DFT results

- In5AlP5As (P3m1): DFT-r2SCAN mean electron effective mass 0.09 m_e